Relaxed structures from a DFT study of these cases:
- an O vacancy with added 2 H near the interface of Al2O3 on Al0.25Ga0.75N(0001)
- an O vacancy near the interface of Al2O3 on Al0.25Ga0.75N(0001)

They can include metastable forms and reference structures, such as a clean host or a free molecule. Learned potentials proposed many of the starting structures, and made any amorphous part.

A periodic cell (Al71Ga56H6N75O78, charge +1, net moment 1 μB), relaxed in HSE06:
286
Lattice="11.4785 0 0 -0.4415 11.47 0 -0.3357 -0.4538 23.5157" pbc="T T T"
N 3.485 0.888 0.025
N 5.57 3.184 0.05
N 2.522 4.006 0.132
N 10.944 4.8 0.132
N 7.834 5.499 0.076
N 0.798 10.093 0.074
N 0.351 1.686 0.214
N 8.717 2.402 0.167
N 4.704 6.296 0.214
N 6.911 8.596 0.195
N 6.529 0.166 0.33
N 1.727 7.086 0.294
N 10.032 7.848 0.336
N 3.938 9.331 0.263
N 9.109 10.925 0.34
Al 5.168 1.462 0.738
Ga 2.177 2.183 0.734
Ga 7.341 3.723 0.699
Ga 10.47 3.008 0.765
Ga 4.314 4.469 0.779
Ga 1.215 5.259 0.82
Ga 9.561 6.005 0.821
Ga 6.531 6.767 0.791
Ga 2.56 10.628 0.772
Ga 10.951 11.342 0.82
Al 8.276 0.721 0.895
Al 3.478 7.576 0.862
Ga 0.347 8.355 0.865
Ga 8.657 9.097 0.91
Al 5.657 9.838 0.873
N 5.164 1.394 2.682
N 2.146 2.17 2.709
N 10.506 2.971 2.716
N 7.389 3.727 2.698
N 4.308 4.492 2.738
N 6.514 6.8 2.747
N 3.391 7.562 2.748
N 2.544 10.668 2.732
N 8.233 0.682 2.773
N 1.231 5.304 2.771
N 9.601 6.015 2.775
N 0.383 8.307 2.806
N 8.714 9.09 2.827
N 5.651 9.89 2.758
N 10.94 11.37 2.762
Al 6.494 0.181 3.347
Al 3.435 0.931 3.343
Ga 5.63 3.193 3.328
Ga 0.357 1.698 3.358
Ga 8.726 2.476 3.36
Ga 2.541 3.976 3.351
Ga 10.94 4.748 3.386
Ga 7.821 5.503 3.367
Ga 4.745 6.285 3.363
Al 1.674 7.046 3.384
Ga 10.058 7.807 3.393
Ga 6.944 8.579 3.416
Ga 3.862 9.367 3.36
Ga 0.802 10.115 3.405
Ga 9.155 10.887 3.403
N 6.515 0.171 5.251
N 3.4 0.894 5.261
N 0.307 1.719 5.317
N 8.776 2.473 5.322
N 5.638 3.21 5.289
N 2.538 3.975 5.305
N 10.919 4.706 5.348
N 7.803 5.541 5.324
N 4.79 6.313 5.324
N 1.661 7.035 5.285
N 10.027 7.836 5.349
N 3.839 9.385 5.315
N 6.982 8.559 5.37
N 0.821 10.124 5.352
N 9.166 10.832 5.359
Ga 8.278 0.676 5.925
Ga 5.171 1.423 5.903
Ga 2.092 2.188 5.941
Al 10.499 2.956 5.944
Ga 7.409 3.729 5.92
Ga 4.314 4.504 5.892
Ga 1.215 5.252 5.948
Ga 9.597 6.021 5.927
Al 6.526 6.804 5.92
Ga 3.425 7.581 5.923
Ga 0.342 8.325 5.939
Al 8.724 9.08 5.946
Ga 5.631 9.863 5.93
Al 2.548 10.629 5.928
Ga 11.385 -0.083 5.96
N 4.266 4.493 7.837
N 6.534 6.805 7.816
N 2.567 10.603 7.833
N -0.058 -0.054 7.92
N 8.28 0.698 7.887
N 5.16 1.433 7.858
N 2.057 2.222 7.919
N 10.498 2.903 7.858
N 7.433 3.693 7.878
N 1.244 5.226 7.928
N 9.61 6.004 7.875
N 3.433 7.621 7.882
N 0.345 8.31 7.893
N 8.738 9.087 7.855
N 5.593 9.865 7.89
Al 8.751 2.439 8.449
Ga 5.62 3.225 8.429
Ga 4.761 6.294 8.415
Ga 6.502 0.187 8.514
Ga 3.393 0.92 8.507
Al 0.331 1.688 8.531
Al 2.561 3.966 8.465
Ga 10.904 4.713 8.502
Ga 7.832 5.514 8.473
Ga 1.678 7.048 8.503
Ga 10.057 7.784 8.501
Ga 6.952 8.601 8.479
Al 3.857 9.38 8.474
Ga 0.807 10.091 8.528
Ga 9.194 10.885 8.489
N 8.788 2.45 10.332
N 4.775 6.276 10.34
N 5.592 3.261 10.368
N 2.631 3.975 10.372
N 7.802 5.511 10.435
N 3.858 9.42 10.377
N 9.225 10.879 10.434
N 6.465 0.202 10.487
N 3.366 0.891 10.482
N 0.307 1.685 10.486
N 10.872 4.698 10.485
N 1.701 7.027 10.488
N 10.063 7.745 10.459
N 6.934 8.684 10.468
N 0.848 10.039 10.499
Ga 7.402 3.672 10.884
Al 4.356 4.55 10.947
Ga 1.232 5.199 10.891
Ga 3.506 7.601 10.942
Ga 5.12 1.512 11.031
Al 10.46 2.926 11.036
Ga 8.774 9.111 10.983
Al 5.579 9.919 11.027
Ga 8.294 0.678 11.061
Ga 2.083 2.23 11.058
Ga 9.527 5.999 11.15
Ga 6.505 6.843 11.056
Ga 0.346 8.251 11.132
Al 2.547 10.604 11.104
Ga -0.05 -0.168 11.154
H 8.386 0.661 12.599
O 7.34 3.226 12.7
O 4.619 4.72 12.711
O 1.165 5.007 12.727
O 3.962 7.501 12.752
O 9.178 9.019 12.806
O 5.3 9.925 12.78
O 4.743 2.008 12.862
O 10.412 2.976 12.867
O 2.583 10.79 12.898
O 1.878 2.436 12.99
O 8.928 6.135 13.03
O -0.199 10.803 12.977
O 0.255 7.898 13.059
H 6.846 5.117 13.394
Al 5.706 3.388 13.616
Al 8.414 7.719 13.629
Al 8.768 2.823 13.732
Al 0.513 3.575 13.665
Al 3.987 6.031 13.758
Al 0.829 6.38 13.797
Al 5.175 8.403 13.793
Al 10.702 9.303 13.917
Al 4.113 10.839 13.875
Al 3.332 2.206 13.979
H 6.526 5.357 14.026
Al 1.617 -0.258 14.175
O 8.716 1.277 14.635
O -0.384 5.34 14.577
O 2.433 6.22 14.631
O 7.013 8.493 14.567
O 5.578 0.419 14.847
O 5.169 6.821 14.815
O 3.159 0.682 14.95
O 4.161 3.561 14.852
Al 9.322 5.678 14.87
O 4.199 9.385 14.934
O 8.973 3.951 15.028
O 9.608 7.581 15.013
O 0.479 0.824 15.08
O 6.686 2.907 15.085
O 0.754 9.688 15.106
O 9.509 10.211 15.082
Al 10.205 0.467 15.261
Al 7.073 1.104 15.442
O 0.87 3.373 15.399
O 7.533 5.851 15.691
Al 8.023 9.566 15.764
Al 6.53 7.256 16.011
Al 7.476 4.105 16.223
Al -0.089 4.753 16.329
Al 4.569 0.783 16.385
Al 2.366 6.378 16.41
O 7.266 10.993 16.376
Al 0.574 1.953 16.573
Al 4.343 3.867 16.601
Al 4.003 9.076 16.636
O 2.502 8.129 16.723
O 10.338 1.299 16.779
O 9.774 5.685 16.807
O 0.74 6.191 16.806
Al 0.968 9.124 16.762
Al 9.631 7.474 16.935
O 7.959 8.214 16.9
O 6.202 1.35 17.055
O 3.826 2.266 17.14
O 5.296 7.94 17.192
O 5.917 4.388 17.258
O 3.264 5.135 17.271
O 10.782 8.799 17.288
O 3.966 10.709 17.336
O -0.182 3.427 17.553
O 8.506 3.697 17.67
Al 7.194 0.265 17.926
O 1.527 1.341 18.008
Al 9.63 2.386 17.956
O 1.546 9.816 18.348
O 8.514 1.094 18.633
Al 9.074 5.237 18.561
Al 3.262 2.243 18.827
O 9.698 7.111 18.831
Al 5.063 7.587 18.939
Al 10.289 9.249 18.97
Al 1.529 -0.072 19.11
Al 5.877 4.543 19.081
O 5.918 10.709 19.095
O 2.104 3.61 19.209
O 3.736 8.749 19.214
O 8.685 10.02 19.212
O -0.63 10.95 19.187
Al 0.277 3.387 19.347
Al 2.916 5.236 19.255
O 4.637 5.927 19.292
O 1.668 6.574 19.337
Al 4.099 10.593 19.252
O 3.394 0.534 19.491
O 10.56 2.081 19.487
O 4.772 3.193 19.546
O 10.64 4.859 19.48
Al 1.931 8.378 19.514
Al 9.851 0.411 19.584
O 7.524 5.114 19.577
Al -0.206 6.585 19.692
Al 7.116 9.605 19.739
O 6.487 8.02 19.798
O 0.1 8.431 19.94
O 1.579 -0.346 21.025
O 6.706 2.015 21.231
O 0.541 3.554 21.222
O 3.032 5.054 21.178
O 3.976 10.526 21.194
O 9.279 0.532 21.299
O 2.04 8.594 21.33
O 3.388 2.21 21.441
Al 5.212 2.858 21.437
O 5.779 4.689 21.417
O 8.929 3.772 21.486
Al 7.58 5.047 21.524
O 10.79 6.293 21.453
O 7.235 9.67 21.504
Al 3.171 0.382 21.563
O 8.003 6.847 21.609
O 4.808 7.565 21.592
O 10.02 9.202 21.631
Al 0.468 9.524 21.643
Al 10.582 4.472 21.739
Al 8.319 2.046 21.79
Al 2.231 3.568 21.767
Al 6.611 7.993 21.768
Al 4.456 5.819 21.866
Al 3.654 8.922 21.919
Al 9.612 7.466 22.028
Al 8.742 10.399 22.039
H 0.008 1.208 22.71
H 6.224 -0.308 22.822
H 1.362 6.653 22.79

A periodic cell (Al71Ga56H6N75O78), relaxed in HSE06:
286
Lattice="11.4785 0 0 -0.4415 11.47 0 -0.3357 -0.4538 23.5157" pbc="T T T"
N 3.492 0.877 0.039
N 5.577 3.174 0.077
N 10.953 4.803 0.074
N 7.836 5.495 0.076
N 0.798 10.088 0.079
N 0.363 1.684 0.212
N 8.727 2.402 0.169
N 2.544 4.002 0.155
N 4.704 6.293 0.236
N 6.912 8.593 0.187
N 6.534 0.162 0.331
N 1.729 7.085 0.291
N 10.023 7.852 0.344
N 3.935 9.321 0.251
N 9.109 10.927 0.339
Al 5.175 1.455 0.747
Ga 2.186 2.181 0.737
Ga 10.487 3.025 0.734
Ga 7.352 3.723 0.696
Ga 4.327 4.464 0.794
Ga 1.209 5.253 0.794
Ga 9.576 5.99 0.787
Ga 6.542 6.762 0.786
Ga 2.562 10.618 0.77
Ga 10.954 11.345 0.812
Al 8.283 0.725 0.892
Al 3.478 7.572 0.863
Ga 0.344 8.348 0.858
Ga 8.655 9.099 0.908
Al 5.657 9.834 0.859
N 5.177 1.392 2.691
N 2.161 2.169 2.714
N 10.524 2.975 2.701
N 7.404 3.728 2.701
N 6.529 6.802 2.746
N 3.403 7.563 2.749
N 2.557 10.667 2.732
N 8.246 0.685 2.771
N 4.325 4.492 2.752
N 1.244 5.304 2.759
N 9.618 6.013 2.759
N 0.395 8.308 2.802
N 8.724 9.094 2.825
N 5.661 9.89 2.75
N 10.952 11.373 2.757
Al 6.509 0.181 3.344
Al 3.449 0.931 3.343
Ga 0.37 1.703 3.35
Ga 8.746 2.48 3.349
Ga 5.649 3.193 3.328
Ga 2.554 3.98 3.345
Ga 10.956 4.75 3.375
Ga 7.841 5.506 3.356
Ga 4.762 6.287 3.359
Al 1.686 7.044 3.375
Ga 10.069 7.805 3.378
Ga 6.955 8.581 3.409
Ga 3.875 9.367 3.356
Ga 0.813 10.117 3.397
Ga 9.169 10.892 3.396
N 6.538 0.175 5.249
N 3.421 0.898 5.262
N 0.328 1.724 5.312
N 8.801 2.478 5.314
N 5.663 3.213 5.29
N 2.562 3.979 5.302
N 10.946 4.709 5.341
N 7.829 5.547 5.319
N 4.815 6.318 5.32
N 1.687 7.037 5.277
N 10.05 7.841 5.338
N 3.861 9.389 5.31
N 0.842 10.131 5.345
N 7.003 8.564 5.364
N 9.188 10.84 5.352
Ga 8.303 0.684 5.923
Ga 5.194 1.428 5.9
Ga 2.111 2.195 5.939
Al 10.522 2.96 5.941
Ga 7.436 3.734 5.914
Ga 4.339 4.51 5.887
Ga 1.243 5.256 5.944
Ga 9.625 6.027 5.917
Al 6.551 6.81 5.915
Ga 3.451 7.583 5.917
Ga 0.368 8.329 5.925
Al 8.748 9.088 5.933
Ga 5.654 9.868 5.924
Al 2.57 10.632 5.923
Ga -0.072 -0.077 5.956
N 4.302 4.503 7.834
N 6.566 6.814 7.81
N 8.768 9.102 7.837
N 2.597 10.608 7.824
N -0.032 -0.046 7.916
N 8.31 0.711 7.886
N 5.187 1.444 7.855
N 2.081 2.232 7.92
N 10.524 2.908 7.854
N 7.467 3.701 7.872
N 1.288 5.232 7.924
N 9.653 6.013 7.863
N 3.474 7.625 7.876
N 0.387 8.318 7.874
N 5.621 9.876 7.88
Ga 5.654 3.236 8.427
Ga 4.796 6.3 8.421
Ga 6.532 0.196 8.506
Ga 3.418 0.925 8.498
Al 0.352 1.695 8.539
Al 8.78 2.451 8.46
Al 2.605 3.971 8.47
Ga 10.95 4.717 8.491
Ga 7.874 5.523 8.456
Ga 1.72 7.059 8.5
Ga 10.096 7.804 8.479
Ga 6.986 8.616 8.469
Al 3.889 9.384 8.47
Ga 0.836 10.099 8.52
Ga 9.221 10.893 8.494
N 8.813 2.472 10.349
N 5.631 3.269 10.364
N 2.7 3.978 10.38
N 7.862 5.532 10.409
N 4.832 6.281 10.355
N 10.12 7.781 10.416
N 6.963 8.689 10.441
N 3.892 9.425 10.371
N 9.245 10.889 10.44
N 6.496 0.21 10.473
N 3.39 0.896 10.465
N 0.323 1.692 10.495
N 10.941 4.697 10.463
N 1.766 7.038 10.479
N 0.88 10.053 10.481
Ga 7.432 3.71 10.896
Ga 1.296 5.208 10.88
Ga 5.146 1.513 11.006
Al 4.423 4.558 10.98
Ga 6.575 6.853 10.991
Ga 3.565 7.613 10.974
Ga 8.805 9.111 10.993
Al 5.613 9.929 11.021
Ga 8.319 0.69 11.072
Ga 2.106 2.235 11.052
Al 10.486 2.948 11.06
Ga 9.621 6.025 11.094
Ga 0.398 8.263 11.126
Al 2.575 10.609 11.09
Ga -0.026 -0.176 11.168
H 8.369 0.68 12.614
H 6.775 7.131 12.622
O 7.302 3.321 12.715
O 1.301 5.009 12.708
O 4.721 1.994 12.828
O 4.809 4.763 12.755
O 4.117 7.51 12.768
O 9.127 8.969 12.802
O 5.325 9.951 12.765
O 10.398 3.044 12.898
O 9.185 6.184 12.898
O 2.591 10.78 12.875
O 1.858 2.42 12.974
O 0.36 7.894 13.015
O -0.198 10.752 12.974
Al 5.677 3.338 13.611
Al 8.342 7.645 13.64
Al 0.546 3.625 13.676
Al 8.719 2.949 13.754
Al 4.146 6.067 13.8
Al 0.946 6.392 13.766
Al 5.306 8.445 13.836
Al 10.661 9.216 13.946
Al 4.116 10.829 13.865
Al 3.302 2.144 13.954
Al 1.155 11.171 14.175
O -0.268 5.263 14.486
O 2.555 6.25 14.615
O 7.012 8.679 14.574
O 8.719 1.405 14.657
Al 9.498 5.762 14.677
H 7.825 6.467 14.743
O 5.582 0.421 14.839
O 4.087 3.502 14.815
O 3.164 0.627 14.928
O 8.696 4.214 14.938
O 5.359 6.793 14.856
O 9.865 7.704 14.9
O 4.22 9.375 14.919
O 9.518 10.303 15.035
O 0.501 0.833 15.09
O 6.627 2.922 15.086
O 0.782 9.669 15.113
Al 10.213 0.544 15.249
O 0.905 3.375 15.418
Al 7.062 1.141 15.456
Al 8.032 9.676 15.699
Al 6.681 7.269 16.114
Al 7.338 4.119 16.304
Al -0.058 4.793 16.325
Al 4.553 0.761 16.381
Al 2.396 6.411 16.387
O 7.299 11.081 16.381
Al 0.586 1.978 16.597
Al 4.181 3.786 16.565
O 9.811 5.725 16.557
Al 4.057 9.086 16.622
O 0.736 6.302 16.665
O 2.56 8.143 16.741
O 10.34 1.375 16.773
Al 9.758 7.506 16.801
O 8.117 8.305 16.784
Al 1.018 9.124 16.763
O 7.332 5.862 16.946
O 6.159 1.346 17.063
O 3.721 2.189 17.133
O 3.182 5.105 17.245
O 5.361 8.02 17.208
O 5.738 4.108 17.265
O 10.832 8.829 17.294
O 3.957 10.699 17.341
O -0.159 3.489 17.571
O 8.499 3.704 17.618
Al 7.187 0.302 17.941
Al 9.642 2.453 17.982
O 1.484 1.358 18.068
Al 8.609 5.458 18.224
O 1.55 9.818 18.371
O 8.509 1.131 18.641
O 9.662 6.969 18.692
Al 3.269 2.219 18.859
Al 5.065 7.568 18.919
Al 10.303 9.306 18.931
Al 5.789 4.486 19.021
Al 1.529 -0.072 19.137
O 5.914 10.715 19.095
O 2.135 3.598 19.231
O 4.598 5.904 19.244
O 3.73 8.723 19.245
O 8.683 10.018 19.201
O -0.635 10.977 19.199
Al 2.873 5.246 19.264
O 1.639 6.573 19.288
Al 4.09 10.567 19.255
Al 0.323 3.35 19.375
O 3.385 0.511 19.507
O 10.563 2.084 19.486
Al 1.899 8.357 19.506
Al 9.843 0.439 19.584
O 4.761 3.131 19.59
O 7.4 5.068 19.579
O 10.794 4.795 19.666
Al -0.278 6.534 19.671
Al 7.112 9.605 19.732
O 6.478 8.018 19.798
O 0.04 8.402 19.9
O 1.572 -0.363 21.043
O 3.004 5.057 21.194
O 3.967 10.503 21.202
O 9.273 0.533 21.298
O 6.696 1.972 21.265
O 0.571 3.398 21.288
O 2.004 8.57 21.321
O 3.399 2.183 21.475
Al 5.214 2.837 21.457
O 8.908 3.761 21.472
O 5.744 4.66 21.473
Al 7.558 5.022 21.477
O 10.786 6.341 21.468
O 7.238 9.66 21.498
Al 3.17 0.362 21.578
Al 10.606 4.465 21.587
O 7.993 6.832 21.591
O 4.8 7.537 21.593
O 10.016 9.208 21.646
Al 0.445 9.509 21.649
Al 8.318 2.051 21.79
Al 2.242 3.539 21.789
Al 6.604 7.979 21.755
Al 4.44 5.796 21.891
Al 3.634 8.892 21.897
Al 9.595 7.467 22.035
Al 8.737 10.401 22.036
H 0.036 1.226 22.708
H 6.228 -0.3 22.823
H 1.358 6.657 22.788
